Calculated properties

ωB97M-V/SMD//B3LYP-D4 with 12 explicit outer waters gives the conversion of [VO(H₂O)₅]²⁺ to dissolved [VO(C₂H₆O₇P₂)(H₂O)₃] in water with uptake of one C₂H₆O₇P₂²⁻ and loss of 2 H₂O (ligand, in any protonation state: 1-hydroxyethane-1,1-diphosphonate) (remark: this method missed its lab check; the method's mean absolute error on like measurements is 2.5 log units; a structure keeps a stray imaginary mode) a log10 of the binding constant at 25 °C of 8.4 and a standard Gibbs energy of reaction at 25 °C of -47.7 kJ/mol.
r²SCAN+rVV10 gives the etch step *OH + *OH → *O + H2O(g) (H2O forming from OH and a neighbouring OH; once the site has reacted with 2 HCl) on bare IrO₂(110) surface (lateral cell area of 1.20 nm²) (remark: not checked against measurements; a better way to the gas may need less; a structure isn't fully relaxed; its electronic state is in doubt) a desorption energy of the gaseous product of 2.37 eV.
r²SCAN predicts that interstitial Li neighboring C at the O position (Liᵢ–C_O) in monoclinic Ga₂O₃ (q = -1, 4-fold coordinated O site, host O–Ga bond lengths 1.87–2.07 Å) has a Bader charge of Ga (mean over 2 atoms 3.5 Å from the defect's centre) of 1.88 e, a Bader charge of O (one atom 3.8 Å from the defect's centre) of -1.31 e and a Bader charge of O (mean over 2 atoms 3.9 Å from the defect's centre) of -1.31 e.
r²SCAN ΔSCF gives an O atom (of a hydroxyl; neighbours Zn at 2.03 Å (which has 5 O), Zn at 2.19 Å (4 O), In at 2.28 Å (6 O); H at 0.982 Å; 0.98 Å from the defect) at an O vacancy holding two H (charge +2; as one H on metal and a hydroxyl; the missing O was bonded to 2 Ga and 1 Zn; nearest metals Ga at 1.8 Å, Ga at 1.9 Å, Zn at 2.6 Å, Zn at 3.2 Å and Ga at 3.4 Å) in amorphous In-Ga-Zn oxide (In:Ga:Zn = 1:3:6) (remark: a learned potential made the glass; without the cell's charged background, about 0.2 eV higher per unit of positive charge) a core-level O 1s binding-energy shift (relative to its element's mean in the defect-free film) of 1.57 eV.
r²SCAN with semicore states gives a Zn atom (bonded to 5 O at 1.93 to 2.22 Å) in amorphous InZnO_x (In/Zn = 1/2) (pristine structure from quench run 3) (remark: such values missed their lab check; a learned potential made the glass) a quadrupole coupling C_Q of ⁶⁷Zn of -30.4 MHz.
RPBE on rescaled rev-vdW-DF2 geometries predicts that N out-diffusion at the Rh(100) surface (subsurface (up to 2.15 Å deep) → surface, most stable site of each, for the weakest-bound N at 10.4 atoms/nm² (6/cell), others still adsorbed) (remark: not checked against measurements; a whole plane shifted sideways, so it may depend on the slab's size; metastable, as a structure with one of the layer's atoms under the surface lies lower; a lower route may have been missed) has an overall barrier (without zero-point energy) of 0.34 eV.
optB88-vdW on rev-vdW-DF2 geometries gives an ordered monolayer of the silanetriol C4H12O3Si (O-H* + R-Si(OH)3 → O-Si(OH)2R* + H2O, R = butyl) on 4H-SiC(0001), with one OH on each top Si atom (remark: this kind of calculation missed its lab check; on the hexagonally stacked one of this polytype's two terraces; the silanes aren't cross-linked) a packing density with the lowest energy per molecule (out of 3.49, 4.07 and 4.88) of 3.49 molecules/nm².
HSE06 on r²SCAN geometries predicts that an O atom (bonded to 1 Ga and 3 Zn; 2.73 Å from the defect) at interstitial H (charge +1; as a hydroxyl; nearest metals Zn at 2.3 Å, Zn at 2.4 Å, Ga at 2.5 Å, Zn at 2.8 Å and Zn at 3.0 Å) in amorphous Ga-Zn oxide (Ga:Zn = 1:2) (remark: such values missed their lab check; a learned potential made the glass) has a quadrupole coupling C_Q of ¹⁷O of -3.24 MHz.
transition-state theory on r²SCAN+rVV10 predicts that the ligand transfer F* + SiCl4 → Cl* + SiFCl3, which hands Cl to a top Al atom (originally bonded to 2 O and 2 F; already with 1 Cl in place of as many F) on fluorinated α-Al2O3(0001), with 10.2 F per nm² (1.37 nm² cell) (remark: this method missed its lab check on barriers; a lower path may exist; the products lie above the transition state; the starting surface has a lower form) has a log10 of the rate of crossing the barrier in s⁻¹ (from the gas at 1 Torr, per free site, 150 °C) of -16.0, a log10 of the rate of crossing the barrier in s⁻¹ (from the gas at 1 Torr, per free site, 250 °C) of -12.8, a log10 of the rate of crossing the barrier in s⁻¹ (from the gas at 1 Torr, per free site, 350 °C) of -10.6, a log10 of the rate constant of crossing the barrier in s⁻¹ (from the adsorbed state, 150 °C) of -8.9, a log10 of the rate constant of crossing the barrier in s⁻¹ (from the adsorbed state, 250 °C) of -5.0 and a log10 of the rate constant of crossing the barrier in s⁻¹ (from the adsorbed state, 350 °C) of -2.4.
r²SCAN with semicore states gives the 36 Zn atoms in amorphous InGaZnO_x (In/Ga/Zn molar ratio 5/1/6) (pristine structure from quench run 7) (remark: such values missed their lab check; a learned potential made the glass) a mean size of the quadrupole coupling C_Q of ⁶⁷Zn (over all) of 21.2 MHz, a mean size of the quadrupole coupling C_Q of ⁶⁷Zn (over the 27 bonded to 4 O) of 22.0 MHz and a mean size of the quadrupole coupling C_Q of ⁶⁷Zn (over the 8 bonded to 5 O) of 18.7 MHz.
r²SCAN+rVV10 gives the reaction Si3H8(g) → SiH(SiH3)2* + H* (dissociative adsorption) at two neighbouring atoms of a step's edge (bare Si and bare Si) on stepped silicon (001)-(2×1) surface, nonrebonded SB edge structure, all other surface sites capped by H (4.73 nm² slab cell) a length of the new Si-Si bond in the product of 2.36 Å and a length of the new H-Si bond in the product of 1.50 Å.
ωB97M-V//ωB97X-D3(BJ) predicts that the gas-phase abstraction W((CH3)3CN)2(N(CH3)2)2 + OH → W(CH3C(CH2)(CH3)N)((CH3)3CN)(N(CH3)2)2 + H2O (remark: this method missed its lab check on activation energies) has an activation enthalpy at 298 K (from separated reactants, doublet path) of -14.6 kJ/mol.
BEEF-vdW on rev-vdW-DF2 geometries predicts that an ordered monolayer of the thiol C18H38S (R-SH → RS* + ½ H2, R = octadecyl) on bare WC(0001), ending in W (5.47 molecules/nm², 2 per cell) (remark: this kind of calculation missed its lab check; such changes were mostly too negative) has a change in work function on coating of -2.38 eV.
r²SCAN predicts that substitutional Ga on the W site in amorphous W₃₉Si₂₃N₃₈ (averaged over sites) (remark: a learned potential made the glass) has a Bader charge of Ga of 0.52 e, a Bader volume of Ga of 13.2 Å³, a magnetic moment of Ga of 0 μB and a distance from Ga to its nearest atom of 2.06 Å.
HSE06 on r²SCAN+rVV10 geometries predicts that calcium- and oxygen-doped cubic rocksalt Al₀.₇₅Sc₀.₂₅N (4.17% of cation sites and 4.17% of anion sites, respectively) (fully relaxed, single Al₃₄Sc₁₂Ca₂N₄₆O₂ SQS) (remark: the same calculation in r2SCAN+rVV10 missed its lab check) has an energy relative to the wurtzite phase of 192.5 meV per formula unit.
DD-PBE0 gives V_OH defect (one H inside an O vacancy) in a-In-Ga-Sn-O with In:Ga:Sn = 4:1:1 (remark: a learned potential made the glass; not checked against measurements; some of its traps are shallow in r2SCAN, and may ionise in a larger cell; leaves out sites that trap nothing; at some sites another trap is over 1 eV lower) a standard deviation over sites of the transition level (+1/-1) of 0.28 eV and a standard deviation over sites of the transition level (+1/-1, after any downhill hop at each charge) of 0.41 eV.
PBEsol ΔSCF on r²SCAN+rVV10 geometries gives an O atom (bonded to C, and to Hf of the surface; one of 2 alike) of intact adsorbed Mo(CO)6 on fluorinated monoclinic HfO2(001), with 7.6 bridging F per nm² (coverage 0.95 per nm²) (remark: its lab check passed, but had no case like this; one of several forms of this termination; the surface is metastable, as it has a lower form) a core-level O 1s binding energy (from the vacuum level of the adsorbate-free surface, calibrated to one measured line) of 539.83 eV and a core-level O 1s binding-energy shift (relative to the substrate's own line) of 3.32 eV.
r²SCAN+rVV10 gives the etch step H(g) → H (on the site's neighbour Ge), with the surface's Si-Ge parted (the first reaction of H• near the Si-Ge back bond of (*Ge)2SiCl2; once the site has reacted with 1 Cl2) on Si0.5Ge0.5(100)-(2×1), with one Cl on each dimer atom (near the site: one Ge that starts bonded to Si at 2.37, Si at 2.39, Si at 2.42 and Ge at 2.47 Å, 1.22 nm² cell) (remark: includes the strain of a crowded layer; one random arrangement of the alloy; the saddle may be that of another motion) a Ge-H distance at the transition state (a bond that the reaction forms) of 3.71 Å and a lower bound on the transition state's imaginary frequency of 215 cm-1.
r²SCAN ΔSCF on r²SCAN+rVV10 geometries predicts that an O atom (in a molecule with no bond to the surface; bonded to H and P; donating an H bond to O; one of 2 alike) of intact adsorbed BuPO3H2 on α-cristobalite SiO2(101) with 2.4 OSiMe3 and 2.4 OH per nm² (coverage 0.61 per nm²) (remark: its lab check passed, but had no case like this; one of several forms of this termination) has a core-level O 1s binding energy (from the vacuum level of the adsorbate-free surface, calibrated to one measured line) of 537.79 eV, a core-level O 1s binding-energy shift (relative to the substrate's own line) of 0.52 eV, an initial-state part of the O 1s shift (relative to the substrate's own line) of 0.31 eV and a final-state (screening) part of the O 1s shift (relative to the substrate's own line) of 0.21 eV.
rev-vdW-DF2 predicts that AlCp adsorbed on Al-terminated NiAl(100) (remark: an adsorbate's ring lies on the surface, and has nearly left its metal) has a zero-point energy change on adsorption of -0.06 eV, a work function change on adsorption (one adsorbate per 1.0 nm²) of -0.01 eV and a highest harmonic wavenumber of the adsorbate of 2950 cm-1.
PW6B95-D3(BJ)//ωB97X-D3(BJ) predicts that the gas-phase protolysis AlF3 + CH3SH → Al(CH3S)F2 + HF has a reaction enthalpy at 298 K of 70.5 kJ/mol.
r²SCAN gives Be on Zn's site in zinc-blende ZnSe in F-43m a Bader charge of the Be atom (defect charge 0) of 1.64 e.
rev-vdW-DF2 predicts that an ordered monolayer of the phosphonic acid C11H25O4P (R-PO(OH)2 → RPO3H* + ½ H2, R = 11-hydroxyundecyl) on bare RuAl(110) surface (3.99 molecules/nm², 1 per cell) (remark: this kind of calculation missed its lab check; r2SCAN+rVV10's magnetism here may be an artefact) has a monolayer thickness (from the uncoated surface's top atom to the molecules', not counting H) of 13.4 Å.
r²SCAN with semicore states predicts that a Zn atom (bonded to 4 O at 1.93 to 2.02 Å) (the higher in coupling of 2 such) in amorphous InGaZnO_x (In/Ga/Zn molar ratio 3/2/1) (pristine structure from quench run 7) (remark: such values missed their lab check; a learned potential made the glass) has a quadrupole coupling C_Q of ⁶⁷Zn of 25.8 MHz.